transition-state theory on optB88-vdW//r²SCAN+rVV10 gives the reaction O-H* + HfCl4 → O-HfCl3* + HCl at a full inhibitor layer of butyl(dimethylamino)dimethylsilane (bound by SiMe2(nBu)(NMe2) + H* → SiC6H15* + C2H7N; 2.5 per nm²), less one molecule per cell, on a-HfO2 with a surface OH coverage of 6.7 per nm² (at a gas pressure of 10 Pa, in a 1.19 nm² simulation cell) (remark: not checked against measurements; one patch of a glass that a learned potential made; with estimated vibrations) a Arrhenius activation energy of the reaction from the adsorbed state (250 °C) of 0.98 eV, a log10 of the rate constant of the reaction from the adsorbed state in s⁻¹ (250 °C) of 3.6, a log10 of the reverse rate constant in s⁻¹ (250 °C) of 10.8 and a log10 of the reaction probability per collision (250 °C) of 0.0.